Simulation summary

- Bi2CuO4 (space group I4cm): r2SCAN meta-GGA ΔE<sub>hull</sub> 88 meV/atom, crystal binding energy relative to isolated atoms 3.91 eV per atom, mass per unit volume 8.35 g/cm3, E<sub>form</sub> (SOC) -0.962 eV per atom [measured: Bi2CuO4 (P4/ncc): density 8.56 g/cm³]
- La<sub>3</sub>Pd<sub>4</sub>Al<sub>2</sub> (space group C2/m, monoclinic): r2SCAN meta-GGA lightness in the CIE L*a*b* color space 77, CIELAB a* 3, CIE 1976 b* coordinate 10, chroma (C*<sub>ab</sub>) 10